formula & symmetry & method & remark & result \\
\hline
monoclinic Pt$_{4}$AuP & C2/c, #15 & r2SCAN & - & average QTAIM atomic volume of Pt 17.2 Å^3; average QTAIM atomic volume of Au 18.1 Å^3; average QTAIM atomic volume of P 10.3 Å^3 \\
monoclinic RbPdAs & C2/m, #12 & HSE06 & - & computed energy band gap 0.00 eV \\
UHg$_2$TlF$_6$ & Fm$\bar{3}$m, #225 & r2SCAN+U & - & shortest U–F bond length 2.08 Å; shortest Tl–F bond length 2.83 Å; shortest Hg–F bond length 3.50 Å \\
trigonal Ag$_{3}$I$_{2}$Cl & P3m1, #156 & r2SCAN+rVV10 & - & Cl-site V$_{zz}$ -2.56 ×10²¹ V/m²; EFG asymmetry parameter η at the Cl site 0.00; unsigned quadrupole coupling constant (QCC) of Cl 5.05 MHz; highest ν$_{NQR}$(Cl) 2.53 MHz \\
monoclinic Ca$_{2}$MgSn$_{3}$Te$_{6}$ & C2/m, #12 & HSE06 & - & computed minimum direct band gap 1.34 eV; computed band gap in the presence of spin-orbit coupling 0.74 eV; computed spin-orbit-corrected direct band-gap energy 1.20 eV \\
orthorhombic La$_{4}$RhPt$_{3}$ & Pmm2, #25 & r2SCAN & - & Fermi-level density of states g(E$_{F}$) in the presence of SOC 0.65 per eV per atom; spin-orbit-corrected cohesive energy E$_{coh}$ 5.64 eV/atom \\
tetragonal ordered Hg$_{0.5}$Zn$_{0.5}$Se & P$\bar{4}$m2, #115 & HSE06 & - & computed energy band gap 0.91 eV \\
InMnCu$_2$S$_4$ & I$\bar{4}$2m, #121 & r2SCAN & - & average QTAIM atomic volume of Cu 13.6 Å^3; average QTAIM atomic volume of Mn 13.3 Å^3; average QTAIM atomic volume of In 18.4 Å^3; average QTAIM atomic volume of S 25.4 Å^3 \\
Nb3WMo8 & Immm & r2SCAN & - & Nb 4d partial density of states at the Fermi level per eV per Nb atom 0.46; W 5d partial density of states at the Fermi level per eV per W atom 0.43; Mo 4d partial density of states at the Fermi level per eV per Mo atom 0.40 \\
monoclinic CrTi$_{2}$Te$_{6}$ & C2/m, #12 & HSE06 & - & computed energy band gap 0.00 eV \\
tetragonal La$_{2}$Ir$_{4}$Ge$_{3}$Sb & P$\bar{4}$m2, #115 & r2SCAN & - & n(Ge 4s) per atom summed over filled states 1.4; Ge 4s-band center vs. E$_{F}$ (occupied states) -9.39 eV; n(Ge 4p) per atom summed over filled states 2.8; Ge 4p-band center vs. E$_{F}$ (occupied states) -3.97 eV; n(Sb 5s) per atom summed over filled states 1.4; Sb 5s-band center vs. E$_{F}$ (occupied states) -10.58 eV \\
spinel Co$_{3}$Se$_{4}$ & - & r2SCAN shifted to the HSE06 gap & - & α$_{dir}$(589 nm) 110 per μm; ideal solar cell efficiency for a 0.5 μm thick absorber with direct absorption only 15.6 % \\
monoclinic TcP$_{2}$O$_{7}$ & P2$_{1}$, #4 & r2SCAN shifted to the HSE06 gap & - & refractive index in the long-wavelength limit 1.77; high-frequency dielectric constant 3.15; real part of the complex refractive index at 589 nm 1.81; optical birefringence (λ → ∞) 0.060; birefringence at 589 nm 0.068; Abbe no. 26 \\
monoclinic GeMoTe$_{6}$ & C2/m, #12 & r2SCAN+rVV10 & - & plasma energy 2.30 eV; root-mean-square Fermi velocity 3.79 ×10⁵ m/s; ρ·λ 39.0 ×10⁻¹⁶ Ω m²; ω$_{p}$,min 1.17 eV; maximum Drude plasma frequency 2.79 eV; ρ$_{0λ}$ along the best axis 28.5 ×10⁻¹⁶ Ω m² \\
Pb2(CO3)F2 & Pbcn & r2SCAN & - & shear modulus 21.1 GPa; Young's modulus 56.3 GPa; Poisson's ratio 0.33; crystallographic density D$_{x}$ 7.40 g/cm^3; inverse volume compressibility 53.4 GPa; universal anisotropy index (5G_V/G$_{R}$ + K$_{V}$/K$_{R}$ − 6) 0.34 \\
orthorhombic TlNpTaO$_{6}$ & Imma, #74 & r2SCAN & - & magnetic moment 0.00 μ_B/atom \\
AgAu3Sn3 & R-3 & r2SCAN & metallic, and in good metals electrons carry most of the heat & bulk/shear modulus ratio 5.17; compressional wave velocity 2.79 km s⁻¹; shear wave velocity 1.09 km s⁻¹; average sound speed v$_{avg}$ 1.24 km s⁻¹; Debye temperature 129 K; minimum lattice thermal conductivity κ$_{min}$ 0.34 W/m-K \\
orthorhombic Hf$_{3}$CSb & Cmcm, #63 & r2SCAN & - & incompressibility 153 GPa \\
cubic FeSeS & P2$_{1}$3, #198 & r2SCAN & - & m$_{e}$* 0.42 m_0 \\
tetragonal Ti$_{4}$TaAl$_{5}$ & P4/mmm, #123 & r2SCAN & - & volume-specific absorption cross-section σ$_{abs}$/V of a small sphere in H₂O (400–700 nm) 16 μm²/μm³; volume-specific absorption cross-section σ$_{abs}$/V of a small sphere in H₂O (700–1350 nm) 6.4 μm²/μm³ \\
orthorhombic YNbPt$_{2}$Sn$_{2}$ & Pmn2$_{1}$, #31 & r2SCAN & - & shear modulus 61.4 GPa; Young's modulus 159 GPa; Poisson's ratio 0.30; crystallographic density D$_{x}$ 10.2 g/cm^3; inverse volume compressibility 131 GPa; universal anisotropy index (5G_V/G$_{R}$ + K$_{V}$/K$_{R}$ − 6) 0.03 \\
monoclinic Na$_{2}$PbMnBr$_{8}$ & P2/m, #10 & r2SCAN+U+rVV10 & - & magnetic moment 0.27 μ_B/atom \\
hexagonal SrCo$_{2}$Ga & P6$_{3}$/mmc, #194 & r2SCAN & metallic, and in good metals electrons carry most of the heat & bulk/shear modulus ratio 2.53; compressional wave velocity 4.47 km s⁻¹; shear wave velocity 2.27 km s⁻¹; average sound speed v$_{avg}$ 2.55 km s⁻¹; Debye temperature 278 K; minimum lattice thermal conductivity κ$_{min}$ 0.67 W/m-K \\
tetragonal Ti$_{3}$ZnGa$_{2}$ & P4/mmm, #123 & r2SCAN & - & n(Ti 3d) per atom summed over filled states 3.0; Ti 3d-band center vs. E$_{F}$ (occupied states) -1.66 eV; n(Zn 3d) per atom summed over filled states 9.9; Zn 3d-band center vs. E$_{F}$ (occupied states) -7.28 eV; n(Ga 4s) per atom summed over filled states 1.1; Ga 4s-band center vs. E$_{F}$ (occupied states) -7.05 eV \\